First-principles data

DFT (r2SCAN) run on Ba2Al2Se5 [No. 41] finished: formation energy per atom = -1.66 eV/atom